First-principles data

1. C diffusion along the Σ17 (410)[001] symmetric tilt grain boundary in fcc Cu: RPBE (remark: the same calculation in r2SCAN missed its lab check) ΔE for moving the solute from its most stable bulk Cu site to the segregation site (negative = downhill) -0.75 eV
2. Zn diffusion along the coincidence interface of Cu(111) with Ta-terminated WC-type TaN(0001), matched at 4:3 surface cells, rotated by 30°, TaN strained by -0.6% and -0.6%: r2SCAN meta-GGA (remark: this method missed its lab check; an idealized interface) ΔE for moving the solute from its most stable bulk Cu site to the segregation site (negative = downhill) -0.06 eV